DFT results

| Compound | Symmetry | System | Method | Result |
|---|---|---|---|---|
| ZnAl2O4 spinel | Fd-3m | -2.25% uniaxial strain along [110] | PBEsol | total energy per atom referenced to zero strain 4.307 meV atom⁻¹; σ_uniaxial (tensile > 0) -6.516 GPa |
| Ti4RuPd | P4/mmm | -2% biaxial strain in the (001) plane | r²SCAN | total energy per atom referenced to zero strain 11.00 meV atom⁻¹; mean in-plane stress σ∥ (positive = tensile) -5.231 GPa |
| Ru-Pt-Ni compound Ru2PtNi | No. 65 | +2.4% biaxial strain in the (100) plane, other dimensions held | MACE-MPA-0 (machine-learned potential) | total energy per atom referenced to zero strain 29.34 meV atom⁻¹; mean in-plane stress σ∥ (positive = tensile) 13.22 GPa |
| AlB2P2As | No. 119 | +1% biaxial strain in the (001) plane | SCAN | total energy per atom referenced to zero strain 2.279 meV atom⁻¹; mean in-plane stress σ∥ (positive = tensile) 2.466 GPa |
| CdGa4Bi4Te | R3m | +3% biaxial strain in the (11-20) plane | HSE06 | total energy per atom referenced to zero strain 15.23 meV atom⁻¹; mean in-plane stress σ∥ (positive = tensile) 2.412 GPa |
| Sr2CaGaN3 | P4/mmm | +1.8% shear strain between [110] and [001] | PET-OMat-S (machine-learned potential) | total energy per atom referenced to zero strain 0.647 meV atom⁻¹; shear stress σs 0.640 GPa |
| In2GaAl2P5 | I-4m2 | +0.75% shear strain between [110] and [001] | GFN1-xTB (tight binding) | total energy per atom referenced to zero strain 0.162 meV atom⁻¹; shear stress σs 0.299 GPa |
| AlB4N3P2 | No. 160 | -3% biaxial strain in the (0001) plane, other dimensions held | GFN1-xTB (tight binding) | total energy per atom referenced to zero strain 26.38 meV atom⁻¹; mean in-plane stress σ∥ (positive = tensile) -15.84 GPa |
| chalcopyrite AgInS2 | - | +4.5% shear strain between [100] and [001] | r²SCAN | total energy per atom referenced to zero strain 3.284 meV atom⁻¹; shear stress σs 0.955 GPa |
| Ba2SrO3 | Immm | +1.5% uniaxial strain along [010] | r²SCAN | total energy per atom referenced to zero strain 1.538 meV atom⁻¹; σ_uniaxial (tensile > 0) 1.608 GPa |
| Hg2Zn3S2Te3 | R3m | +1% biaxial strain in the (10-10) plane | SG4 | total energy per atom referenced to zero strain 1.136 meV atom⁻¹; mean in-plane stress σ∥ (positive = tensile) 0.769 GPa |
| 2H-WSe2 | No. 194 | +4.5% biaxial strain in the (0001) plane, other dimensions held | rVV10 | total energy per atom referenced to zero strain 51.99 meV atom⁻¹; mean in-plane stress σ∥ (positive = tensile) 7.909 GPa |